Relaxed structures from a DFT study of interstitial Zn near the interface of amorphous Al2O3 on amorphous InGa3Zn2O8

They can include metastable forms and reference structures, such as a clean host or a free molecule. Learned potentials proposed many of the starting structures, and made any amorphous part.

A periodic cell (Al52Ga30In10O158Zn21, charge +2), relaxed in r2SCAN:
271
Lattice="11 0 0 0 11 0 0 0 25.3497" pbc="T T T"
Ga 8.402 3.826 0.138
O 7.848 9.34 0.151
O 0.309 10.037 0.222
In 2.499 3.926 0.354
Zn 7.324 0.237 0.603
Zn 3.638 0.758 0.654
Ga 9.607 9.239 0.828
O 6.287 7.067 0.932
Ga 5.584 5.204 0.963
O 9.019 5.454 1.024
O 3.746 5.556 1.027
Ga 3.202 7.336 1.054
O 5.78 3.198 1.197
In 10.995 6.239 1.273
O 1.425 7.845 1.26
O 0.315 1.072 1.709
O 2.978 2.357 1.651
O 8.914 2.95 1.69
Zn 10.86 2.971 1.671
O 3.3 10.165 1.68
Zn 8.034 6.882 1.793
Zn 1.424 10.05 1.855
O 8.924 10.582 2.106
O 6.214 0.359 2.199
O 9.777 7.874 2.245
O 0.755 4.522 2.359
Ga 6.036 2.118 2.625
O 3.974 7.828 2.694
O 5.941 5.425 2.857
Ga 10.215 0.461 3.105
Zn 8.436 3.977 3.216
Ga 5.594 7.205 3.334
Ga 2.787 2.042 3.422
O 7.307 7.927 3.399
Ga 3.84 9.891 3.403
O 0.346 9.923 3.548
In 7.254 10.063 3.488
Ga 10.748 8.175 3.825
O 4.615 2.504 3.861
O 7.266 2.525 3.927
O 0.898 6.761 3.865
Zn 4.716 4.521 3.973
O 2.808 0.357 4.065
Ga 1.236 4.819 4.111
O 10.01 1.852 4.3
Zn 2.763 7.157 4.298
O 5.387 9.746 4.37
O 1.756 2.962 4.588
O 8.522 5.173 4.65
O 3.06 5.252 4.673
Zn 8.343 7.003 4.746
O 8.626 10.706 4.928
O 2.913 8.939 4.966
Zn 1.57 10.398 5.112
Ga 8.283 1.564 5.165
O 5.104 7.218 5.153
O 9.805 8.017 5.429
Ga 5.375 2.377 5.59
O 5.775 4.182 5.715
O 0.487 4.662 5.849
Zn 10.691 2.851 5.87
O 6.605 1.11 6.045
Ga 4.546 8.848 5.963
Zn 4.712 5.855 6.393
O 8.763 2.752 6.569
In 2.396 3.804 6.572
In 7.658 4.707 6.582
O 0.48 10.232 6.639
Zn 10.751 6.221 6.749
In 9.163 9.664 6.719
O 3.955 2.35 6.77
O 4.492 10.433 6.975
O 7.11 9.17 7.178
O 1.382 7.035 7.345
Ga 6.271 10.788 7.331
O 0.923 2.394 7.468
O 9.131 5.781 7.534
O 6.215 6.06 7.632
Ga 0.862 8.695 7.743
Zn 1.452 0.509 7.822
O 3.597 5.062 7.76
O 4.16 8.055 7.793
O 8.941 0.207 8.187
O 10.111 8.648 8.352
Ga 4.449 1.901 8.482
In 8.06 2.124 8.553
O 6.132 1.127 8.673
Zn 2.88 6.694 8.718
Ga 3.835 9.794 8.695
O 7.116 3.991 8.756
In 6.173 7.835 8.779
O 1.965 9.614 8.824
O 3.169 0.718 8.938
Ga 5.379 4.84 8.903
Ga 0.366 2.736 9.245
Zn 8.816 5.121 9.323
O 9.637 3.232 9.561
O 5.487 9.692 9.611
O 4.541 3.291 9.678
O 0.259 0.895 9.784
O 1.627 3.955 9.811
Ga 9.505 7.88 9.889
Ga 9.604 10.971 9.921
O 4.851 6.295 9.965
O 7.784 7.278 9.959
Zn 1.935 0.085 10.413
O 10.074 6.225 10.419
Zn 6.28 0.208 10.572
O 8.188 1.032 10.607
O 2.062 6.957 10.56
Ga 3.098 3.351 10.827
O 9.829 9.442 10.961
In 0.774 5.395 11.21
O 3.033 9.785 11.254
O 2.476 1.76 11.519
In 9.181 2.609 11.725
Zn 7.882 6.325 11.753
Ga 4.482 6.359 11.778
Ga 2.213 8.289 11.862
O 5.321 1.016 12.047
O 3.538 4.686 12.034
O 0.023 3.539 12.068
O 8.179 4.452 12.108
O 6.113 6.913 12.408
Zn 3.698 0.129 12.524
O 10.302 1.035 12.791
Ga 1.079 1.541 12.774
Ga 9.891 9.101 12.842
O 3.509 7.474 12.946
O 8.532 7.845 12.957
O 0.662 8.337 12.974
O 0.708 5.653 13.299
Ga 6.198 1.86 13.39
O 1.976 0.027 13.455
Ga 6.774 8.252 13.539
O 8.045 2.113 13.62
O 5.994 3.672 13.654
Zn 4.113 4.123 13.76
Al 7.831 4.098 13.819
O 6.599 10.048 13.76
Al 0.186 4.074 13.857
O 1.393 2.78 14.031
Al 0.751 7.082 14.268
O 9.744 10.023 14.429
Ga 9.469 0.937 14.578
O 9.551 4.038 14.572
O 7.518 5.61 14.785
Al 3.781 7.513 14.792
O 4.233 5.713 14.988
O 5.545 1.366 15.104
O 5.803 7.624 15.081
O 3.425 9.319 15.057
Al 2.041 10.469 15.106
O 2.136 6.841 15.27
O 10.376 7.288 15.313
Al 6.513 10.853 15.3
O 3.33 3.442 15.506
Al 5.9 5.798 15.619
Al 8.819 6.493 15.703
Al 1.532 2.514 15.804
O 0.857 4.31 15.842
Al 2.568 5.153 15.839
O 8.106 0.375 15.905
O 10.583 1.916 15.87
Al 9.997 8.995 15.937
O 2.341 0.944 16.018
O 0.733 9.646 16.023
Al 4.843 2.709 16.148
O 8.314 8.214 16.071
Al 9.88 3.586 16.368
O 5.873 4.135 16.475
O 5.797 9.82 16.511
Al 6.644 8.224 16.72
Al 4.128 9.373 16.7
O 8.183 2.889 16.938
O 9.076 5.204 16.928
O 4.137 7.661 16.994
O 6.754 6.381 17.181
Al 7.402 4.438 17.35
Al 8.075 1.229 17.461
O 4.397 1.946 17.636
O 2.668 5.322 17.585
O 2.986 10.191 17.642
O 1.649 2.581 17.742
Al 1.228 9.62 17.755
Al 2.776 1.021 17.882
Al 2.979 6.991 18.134
O 10.297 9.124 18.107
O 10.427 3.489 18.202
O 1.506 7.958 18.249
O 6.644 0.651 18.33
Al 1.331 4.342 18.351
O 6.973 8.566 18.443
O 9.47 0.831 18.478
Al 0.036 1.817 18.516
O 1.018 0.224 18.556
O 0.256 5.719 18.693
Al 7.373 6.868 18.91
Al 9.579 5.061 18.979
Al 10.868 7.447 18.983
O 7.624 4.767 19.085
O 9.113 6.868 19.089
Al 5.216 1.577 19.181
Al 6.499 10.09 19.342
Al 9.566 10.26 19.336
O 3.488 0.945 19.653
O 3.625 6.809 19.748
O 4.872 9.358 19.683
O 2.095 4.227 20.041
O 6.006 2.941 20.125
O 6.118 6.478 20.106
O 0.606 1.921 20.226
O 8.063 10.079 20.229
Al 1.135 0.166 20.443
Al 6.263 4.729 20.49
O 5.792 0.476 20.612
O 2.249 9.74 20.604
O 0.273 7.513 20.716
Al 5.041 7.846 20.658
O 10.576 10.355 20.746
Al 3.918 10.501 20.668
O 9.845 4.736 20.752
Al 3.095 5.516 20.794
Al 1.484 3.028 21.217
Al 6.618 1.824 21.442
O 4.533 4.711 21.482
Al 0.217 5.803 21.536
Al 1.846 8.153 21.537
O 6.354 8.567 21.721
O 8.32 2.255 21.901
O 1.959 6.272 21.881
O 3.725 8.138 21.924
Al 7.737 9.548 21.89
Al 8.882 4.004 22.048
O 7.285 4.842 22.009
O 1.148 0.43 22.249
O 2.87 2.435 22.192
O 0.649 4.014 22.361
O 4.034 10.914 22.506
Al 10.765 10.214 22.554
Al 4.257 3.408 22.651
O 9.258 9.069 22.684
O 5.738 2.455 22.843
O 7.213 0.056 22.882
Al 2.612 0.853 23.022
O 10.272 6.036 23.011
O 0.947 8.869 23.039
Al 8.519 1.311 23.436
Al 6.749 5.743 23.44
Al 9.499 7.495 23.512
Al 4.278 7.972 23.548
Al 5.491 10.794 23.535
O 10.062 0.528 23.821
O 9.311 3.785 23.818
O 5.308 6.608 23.811
O 7.834 7.062 23.915
Al 0.046 4.31 23.965
O 5.428 9.18 24.256
O 4.132 3.51 24.408
O 2.171 0.747 24.689
O 2.933 8.053 24.69
Al 5.801 2.641 24.751
O 6.723 4.522 24.789
Al 1.118 8.488 24.797
O 5.266 0.877 24.925
O 7.636 1.931 24.858
Al 6.694 8.087 24.869
O 1.054 5.318 25.031
O 10.365 7.822 25.017
Al 0.433 0.939 25.144
O 0.478 2.808 25.053

A periodic cell (Al52Ga30In10O158Zn21, charge +2), relaxed in r2SCAN:
271
Lattice="11 0 0 0 11 0 0 0 25.3497" pbc="T T T"
Ga 8.367 3.789 0.193
O 7.825 9.346 0.153
O 0.263 9.957 0.224
In 2.514 3.923 0.433
Zn 7.352 0.252 0.621
Zn 3.628 0.701 0.651
Ga 9.574 9.188 0.821
Ga 5.571 5.215 0.977
O 6.237 7.102 0.98
O 3.729 5.56 1.054
Ga 3.165 7.338 1.075
O 5.771 3.204 1.212
O 8.94 5.387 1.189
In 10.939 6.171 1.236
O 1.369 7.765 1.242
O 2.976 2.303 1.661
O 8.941 2.881 1.707
O 3.267 10.108 1.679
O 0.317 0.962 1.752
Zn 10.877 2.865 1.754
Zn 7.987 6.891 1.832
Zn 1.39 10.048 1.87
O 8.903 10.545 2.111
O 6.207 0.36 2.199
O 9.756 7.84 2.224
O 0.787 4.466 2.33
Ga 6.034 2.116 2.633
O 3.928 7.807 2.725
O 5.926 5.427 2.87
Ga 10.18 0.385 3.161
Zn 8.443 4.009 3.18
Ga 5.568 7.207 3.344
Ga 2.793 2.005 3.437
O 7.285 7.927 3.433
Ga 3.806 9.844 3.406
In 7.227 10.061 3.498
O 0.331 9.859 3.568
Ga 10.725 8.115 3.813
O 4.613 2.488 3.873
O 7.272 2.546 3.918
O 0.882 6.71 3.869
Zn 4.722 4.507 3.992
O 2.789 0.317 4.064
Ga 1.236 4.782 4.099
O 10.026 1.837 4.299
Zn 2.735 7.127 4.348
O 5.36 9.725 4.364
O 1.755 2.934 4.588
O 3.054 5.222 4.685
O 8.514 5.174 4.653
Zn 8.304 7 4.788
O 8.648 10.709 4.898
O 2.893 8.912 4.996
Ga 8.284 1.576 5.147
Zn 1.55 10.368 5.119
O 5.09 7.207 5.166
O 9.797 7.998 5.43
Ga 5.375 2.362 5.601
O 5.776 4.166 5.73
O 0.485 4.64 5.842
Zn 10.698 2.827 5.878
O 6.608 1.083 6.014
Ga 4.534 8.838 5.976
Zn 4.72 5.841 6.405
O 8.763 2.74 6.569
In 2.398 3.8 6.572
In 7.667 4.694 6.583
O 0.461 10.227 6.644
Zn 10.752 6.211 6.731
In 9.174 9.665 6.713
O 3.952 2.34 6.775
O 4.496 10.427 6.979
O 7.12 9.166 7.161
O 1.385 7.028 7.332
Ga 6.276 10.782 7.329
O 0.931 2.384 7.473
O 9.139 5.77 7.533
O 6.224 6.057 7.635
Ga 0.86 8.684 7.744
Zn 1.453 0.499 7.827
O 3.599 5.056 7.766
O 4.162 8.054 7.809
O 8.941 0.2 8.189
O 10.111 8.639 8.35
Ga 4.453 1.901 8.488
In 8.071 2.122 8.558
O 6.141 1.131 8.658
Zn 2.88 6.689 8.717
Ga 3.839 9.796 8.706
O 7.126 3.989 8.761
In 6.18 7.834 8.779
O 1.964 9.623 8.807
O 3.18 0.714 8.948
Ga 5.392 4.838 8.912
Ga 0.375 2.737 9.248
Zn 8.824 5.122 9.326
O 9.646 3.233 9.562
O 5.505 9.699 9.603
O 4.55 3.291 9.682
O 0.263 0.896 9.786
O 1.632 3.962 9.81
Ga 9.509 7.883 9.893
Ga 9.608 10.972 9.923
O 4.86 6.294 9.967
O 7.788 7.282 9.959
Zn 1.936 0.092 10.416
O 10.076 6.227 10.424
Zn 6.292 0.212 10.57
O 8.193 1.036 10.606
O 2.057 6.965 10.552
Ga 3.103 3.36 10.827
O 9.836 9.445 10.962
In 0.777 5.4 11.214
O 3.041 9.786 11.239
O 2.48 1.769 11.513
In 9.189 2.617 11.726
Zn 7.889 6.335 11.756
Ga 4.492 6.364 11.78
Ga 2.214 8.295 11.856
O 5.327 1.025 12.037
O 3.54 4.696 12.033
O 0.032 3.546 12.072
O 8.186 4.461 12.103
O 6.12 6.926 12.407
Zn 3.706 0.136 12.511
O 10.309 1.039 12.787
Ga 1.084 1.553 12.771
Ga 9.897 9.111 12.847
O 3.513 7.485 12.937
O 8.538 7.856 12.957
O 0.669 8.348 12.976
O 0.708 5.668 13.301
O 1.987 0.036 13.444
Ga 6.202 1.872 13.383
Ga 6.781 8.266 13.539
O 8.05 2.123 13.615
O 5.999 3.684 13.642
Zn 4.116 4.13 13.759
Al 7.836 4.11 13.814
O 6.602 10.063 13.754
Al 0.198 4.086 13.866
O 1.405 2.787 14.028
Al 0.753 7.095 14.275
O 9.745 10.032 14.433
Ga 9.474 0.944 14.575
O 9.555 4.046 14.569
O 7.522 5.627 14.774
Al 3.786 7.527 14.78
O 4.236 5.727 14.981
O 5.548 1.379 15.097
O 5.798 7.64 15.074
O 3.431 9.328 15.056
Al 2.053 10.486 15.097
O 2.145 6.857 15.271
O 10.379 7.303 15.322
Al 6.516 10.867 15.295
O 3.339 3.454 15.505
Al 5.904 5.815 15.61
Al 8.817 6.511 15.702
Al 1.546 2.529 15.801
O 0.872 4.324 15.826
Al 2.578 5.168 15.841
O 8.107 0.391 15.902
O 10.586 1.925 15.862
O 2.355 0.959 16.014
Al 10.001 9.013 15.951
O 0.745 9.666 16.01
Al 4.85 2.721 16.146
O 8.309 8.23 16.065
Al 9.871 3.587 16.36
O 5.876 4.152 16.461
O 5.8 9.836 16.505
Al 6.64 8.238 16.719
Al 4.133 9.384 16.699
O 8.177 2.903 16.944
O 9.067 5.211 16.92
O 4.149 7.677 17.013
O 6.752 6.399 17.17
Al 7.391 4.454 17.349
Al 8.074 1.241 17.459
O 4.412 1.972 17.642
O 2.681 5.33 17.59
O 3.004 10.216 17.646
O 1.661 2.595 17.741
Al 1.246 9.646 17.737
Al 2.793 1.045 17.884
Al 2.979 7.003 18.141
O 10.289 9.142 18.069
O 10.439 3.497 18.17
O 1.513 7.985 18.225
O 6.643 0.669 18.327
Al 1.323 4.358 18.34
O 6.962 8.583 18.443
O 9.47 0.837 18.471
Al 0.037 1.826 18.505
O 1.022 0.235 18.551
O 0.251 5.751 18.605
Al 9.582 5.083 18.924
Al 7.366 6.88 18.909
Al 10.87 7.466 18.934
O 7.611 4.813 19.077
O 9.113 6.894 19.065
Al 5.231 1.613 19.196
Al 6.495 10.116 19.339
Al 9.556 10.262 19.323
O 3.501 0.978 19.656
O 4.875 9.386 19.71
O 3.584 6.829 19.776
O 6.012 2.988 20.134
O 2.035 4.259 20.066
O 6.102 6.508 20.112
O 0.597 1.919 20.217
O 8.056 10.085 20.226
Al 1.119 0.169 20.441
Al 6.279 4.763 20.51
O 5.819 0.528 20.624
O 2.253 9.763 20.61
O 9.893 4.71 20.651
O 0.294 7.532 20.662
Al 5.027 7.868 20.68
O 10.567 10.343 20.733
Al 3.915 10.54 20.669
Al 3.058 5.534 20.827
Al 1.425 3.041 21.227
Al 6.65 1.894 21.462
O 4.501 4.732 21.509
Al 0.159 5.84 21.48
Al 1.834 8.163 21.526
O 6.328 8.595 21.759
O 1.889 6.258 21.919
O 3.697 8.123 21.942
Al 7.709 9.59 21.894
O 8.333 2.368 21.961
O 7.293 4.905 22.032
Al 8.991 4.229 22.126
O 1.117 0.431 22.249
O 2.81 2.461 22.231
O 0.521 3.962 22.388
Al 10.739 10.209 22.547
O 4.024 10.94 22.497
Al 4.222 3.42 22.669
O 9.939 6.024 22.749
O 9.222 9.089 22.684
O 7.211 0.097 22.888
O 5.714 2.485 22.854
Al 2.584 0.845 23.028
O 0.915 8.854 23.027
Al 8.525 1.367 23.441
Al 6.709 5.761 23.468
Al 9.404 7.493 23.468
Al 5.483 10.817 23.529
Al 4.247 7.986 23.569
O 10.044 0.52 23.839
O 9.335 3.794 23.928
O 5.266 6.62 23.856
O 7.773 7.081 23.977
Al 0.099 4.018 24.058
O 5.387 9.206 24.271
O 4.104 3.515 24.432
O 2.156 0.627 24.692
O 2.897 8.041 24.702
Al 5.773 2.647 24.76
O 6.707 4.538 24.816
Al 1.078 8.434 24.782
O 5.241 0.889 24.924
O 7.615 1.943 24.877
Al 6.641 8.111 24.904
O 0.989 5.209 25.004
O 10.335 7.729 24.961
O 0.522 2.656 25.123
Al 0.422 0.826 25.17

A periodic cell (Al52Ga30In10O158Zn21, charge +2), relaxed in r2SCAN:
271
Lattice="11 0 0 0 11 0 0 0 25.3497" pbc="T T T"
O 7.863 9.387 0.182
Ga 8.217 3.701 0.3
O 0.264 9.885 0.3
In 2.505 3.856 0.521
Zn 7.546 0.295 0.749
Zn 3.591 0.597 0.683
O 5.588 7.23 0.719
Ga 5.513 5.282 0.93
Ga 3.464 7.415 0.972
Ga 9.561 9.072 0.961
O 9.007 5.376 1.133
O 3.644 5.5 1.09
O 5.892 3.167 1.194
O 1.513 7.746 1.159
O 3.045 2.218 1.696
O 8.984 2.746 1.669
In 0.258 6.165 1.666
O 3.299 9.979 1.667
O 0.36 0.9 1.82
Zn 10.912 2.777 1.775
Zn 1.418 9.784 1.935
O 6.254 0.307 2.192
O 8.967 10.51 2.15
O 9.876 7.735 2.327
O 0.948 4.29 2.37
Ga 6.034 2.055 2.63
O 5.995 5.502 2.764
Zn 8.289 6.348 2.775
O 3.914 7.756 2.791
O 7.265 7.967 3.071
Ga 10.244 0.314 3.246
Zn 8.729 3.567 3.378
Ga 5.623 7.276 3.365
Ga 3.835 9.749 3.417
Ga 2.865 1.941 3.489
In 7.272 9.98 3.513
O 0.363 9.773 3.627
O 0.904 6.611 3.766
O 4.666 2.499 3.88
Zn 4.827 4.542 3.93
O 7.279 2.38 3.957
Ga 10.684 8.039 4.003
O 2.843 0.235 4.051
Ga 1.353 4.654 4.16
O 10.008 1.875 4.288
O 8.722 5.197 4.292
Zn 2.781 7.062 4.342
O 5.4 9.662 4.368
O 1.818 2.838 4.66
O 3.131 5.168 4.66
O 8.741 10.651 4.894
O 2.928 8.836 5.037
O 5.152 7.163 5.177
Zn 1.621 10.306 5.16
Ga 8.307 1.47 5.252
Ga 5.516 2.395 5.588
O 5.929 4.213 5.617
O 10.02 7.925 5.657
O 0.552 4.638 5.854
Zn 10.681 2.867 5.96
Ga 4.598 8.798 5.995
O 6.649 1.038 6.089
In 7.815 4.967 6.243
Zn 4.806 5.801 6.43
O 8.742 2.816 6.521
In 2.447 3.773 6.64
Zn 10.777 6.275 6.66
In 9.156 9.548 6.726
O 0.53 10.247 6.681
O 4.083 2.397 6.759
O 4.53 10.407 6.976
O 7.115 9.129 7.181
O 1.406 7.02 7.406
Ga 6.302 10.753 7.439
O 0.952 2.398 7.485
O 9.23 5.64 7.505
O 6.33 5.98 7.645
Zn 1.471 0.508 7.831
O 3.648 5.055 7.761
O 4.224 8.021 7.806
Ga 0.877 8.688 7.765
O 8.888 0.22 8.116
O 10.143 8.742 8.448
Ga 4.468 1.901 8.484
In 8.062 2.195 8.53
O 6.155 1.165 8.692
Zn 2.913 6.674 8.72
Ga 3.862 9.776 8.683
In 6.205 7.799 8.771
O 3.176 0.716 8.909
O 2.016 9.556 8.864
Ga 5.488 4.811 8.976
O 7.157 3.986 9.097
Ga 0.393 2.721 9.267
Zn 8.797 5.119 9.304
O 9.673 3.207 9.557
O 5.549 9.727 9.555
O 0.274 0.857 9.744
O 4.531 3.287 9.679
O 1.644 3.961 9.805
Ga 9.597 10.951 9.842
Ga 9.528 7.889 9.939
O 4.881 6.291 9.96
O 7.806 7.284 9.967
Zn 1.95 0.061 10.401
O 10.1 6.218 10.382
Zn 6.313 0.242 10.581
O 8.213 1.021 10.584
O 2.128 6.943 10.597
Ga 3.104 3.355 10.828
O 9.805 9.47 10.983
In 0.788 5.402 11.196
O 3.063 9.794 11.277
O 2.458 1.764 11.5
In 9.162 2.623 11.695
Zn 7.85 6.325 11.749
Ga 4.447 6.38 11.764
Ga 2.214 8.309 11.874
O 5.321 1.04 12.044
O 3.528 4.696 12.034
O 0.019 3.548 12.053
O 8.195 4.475 12.131
O 6.087 6.932 12.4
Zn 3.697 0.16 12.526
O 10.289 1.073 12.808
Ga 1.066 1.57 12.764
Ga 9.866 9.128 12.847
O 3.499 7.489 12.965
O 8.515 7.855 12.966
O 0.65 8.363 12.971
O 0.693 5.675 13.291
Ga 6.182 1.891 13.392
O 1.969 0.06 13.45
Ga 6.751 8.267 13.527
O 8.029 2.139 13.62
O 5.978 3.701 13.663
Al 0.165 4.095 13.831
Al 7.824 4.112 13.823
Zn 4.093 4.15 13.764
O 6.569 10.06 13.763
O 1.374 2.808 14.03
Al 0.736 7.104 14.26
O 9.715 10.051 14.432
Ga 9.453 0.97 14.575
O 9.543 4.068 14.574
O 7.5 5.626 14.788
Al 3.76 7.535 14.8
O 4.205 5.734 15.001
O 5.518 1.387 15.105
O 5.778 7.639 15.079
O 3.406 9.344 15.066
Al 2.03 10.503 15.097
O 2.112 6.865 15.279
O 10.363 7.321 15.308
Al 6.488 10.874 15.296
O 3.305 3.467 15.51
Al 5.878 5.81 15.608
Al 8.807 6.522 15.681
Al 1.512 2.546 15.799
Al 2.542 5.175 15.846
O 8.078 0.409 15.897
O 10.569 1.947 15.889
O 0.833 4.337 15.852
Al 9.976 9.026 15.933
O 2.326 0.978 16.017
O 0.717 9.684 16.008
Al 4.818 2.732 16.148
O 8.291 8.233 16.067
Al 9.874 3.633 16.359
O 5.85 4.154 16.474
O 5.778 9.84 16.517
Al 6.618 8.232 16.703
Al 4.105 9.399 16.71
O 8.17 2.938 16.925
O 9.059 5.25 16.928
O 4.105 7.689 17.006
O 6.72 6.393 17.176
Al 7.379 4.48 17.339
Al 8.041 1.28 17.438
O 2.631 5.344 17.597
O 2.97 10.238 17.646
O 4.371 1.996 17.651
O 1.627 2.618 17.742
Al 1.215 9.668 17.731
Al 2.756 1.069 17.878
Al 2.929 7.017 18.126
O 10.256 9.168 18.07
O 10.412 3.543 18.197
O 1.471 8.007 18.23
O 6.6 0.704 18.298
Al 1.275 4.378 18.35
O 9.44 0.886 18.45
O 6.922 8.571 18.43
O 0.983 0.264 18.534
Al 0.007 1.859 18.474
O 0.219 5.78 18.675
Al 7.329 6.878 18.908
Al 10.825 7.504 18.941
Al 9.546 5.111 18.956
O 7.601 4.809 19.08
O 9.073 6.916 19.095
Al 5.198 1.627 19.193
Al 6.442 10.121 19.253
Al 9.539 10.318 19.293
O 4.816 9.401 19.635
O 3.449 1.002 19.664
O 3.542 6.835 19.758
O 1.982 4.27 20.075
O 6.056 6.487 20.093
O 8.01 10.161 20.139
O 0.554 1.962 20.2
O 6.03 2.959 20.152
Al 1.099 0.225 20.409
Al 6.231 4.748 20.509
O 5.763 0.508 20.605
Al 4.977 7.872 20.606
O 2.196 9.803 20.592
Al 3.878 10.54 20.647
O 9.832 4.779 20.734
O 0.235 7.603 20.677
O 10.537 10.416 20.713
Al 3.012 5.54 20.81
Al 1.39 3.056 21.235
O 4.447 4.669 21.415
Al 6.592 1.847 21.493
Al 0.086 5.939 21.508
Al 1.797 8.219 21.511
O 6.308 8.607 21.638
Al 7.597 9.695 21.776
O 1.839 6.284 21.907
O 3.656 8.204 21.868
O 8.321 2.312 22
O 7.289 4.873 22.03
Al 8.912 4.068 22.087
O 1.093 0.506 22.228
O 2.765 2.506 22.283
O 0.442 3.935 22.419
Al 10.732 10.309 22.519
O 3.985 10.965 22.473
O 9.118 9.315 22.602
Al 4.194 3.467 22.688
O 7.111 0.15 22.833
O 9.922 6.296 22.817
O 5.686 2.519 22.875
Al 2.56 0.863 23.038
O 0.846 8.907 23.024
Al 6.672 5.791 23.423
Al 9.272 7.803 23.384
Al 8.476 1.265 23.459
O 5.103 6.416 23.466
Al 4.273 7.919 23.458
Al 5.409 10.801 23.529
O 10.038 0.523 23.884
O 9.316 3.91 23.973
O 7.697 7.16 24.011
Al 0.123 3.806 24.091
O 5.421 9.157 24.151
O 4.071 3.5 24.468
O 2.929 8.031 24.598
O 2.147 0.516 24.688
Al 5.692 2.583 24.774
O 6.706 4.642 24.844
Zn 9.722 5.86 24.767
Al 1.113 8.434 24.766
O 5.162 0.859 24.911
O 7.596 1.922 24.867
O 10.238 7.808 24.92
Al 6.629 8.223 25.048
O 0.737 5.146 25.095
O 0.6 2.54 25.167
Al 0.452 0.702 25.271
